Simulation summary

| Crystal | Case | Theory | Remark | Electric quadrupole coupling constant C_Q of the ²H nucleus [MHz] | EFG tensor asymmetry |
|---|---|---|---|---|---|
| a-InGaZnO4 | H atom (of a hydroxyl; nearest O at 0.992 and 1.77 Å; its O has Ga at 1.88 Å (which has 4 O), Zn at 2.06 Å (5 O)) at interstitial H (charge +1; as a hydroxyl; nearest metals Zn at 2.3 Å, Ga at 2.4 Å, Zn at 2.8 Å, In at 3.0 Å and Ga at 3.1 Å) | LAK on r2SCAN geometries | such values missed their lab check, which had only other elements; a learned potential made the glass; the structure isn't a minimum in HSE06; includes a lasting rearrangement of the glass | 0.217 | 0.03 |